DFT results

Q: What does transition-state theory on rev-vdW-DF2//r2SCAN+rVV10 give for the reaction O-H* + HfCp2Cl2 → O-Hf(C5H5)Cl2* + CpH (HfCp2Cl2 = dichlorobis(cyclopentadienyl)hafnium) on amorphous SiO2 with 4.1 OH per nm² (1.45 nm² cell, gas at 10 Pa) (remark: this method missed its lab check on sticking probabilities; a higher saddle may lie on the way; one patch of a glass that a learned potential made; the adsorbed and transition states count from slightly different forms of the surface; the slab has a lower form; with estimated vibrations)?
A: The lg(k/s⁻¹) for the reaction starting from the adsorbed state, 250 °C is -1.2.